Simulation summary

Formula & Symmetry & Theory & V/N [Å^3/atom] \\
\hline
Mo2N6W & Pm & DFT-r2SCAN & 12 \\
AlCuMgTe3 & P222_1 & r2SCAN+rVV10 & 29 \\
BaSe4V2 & I422 & DFT-r2SCAN & 30 \\
AgNO5V & Cmmm & r2SCAN+U+rVV10 & 15 \\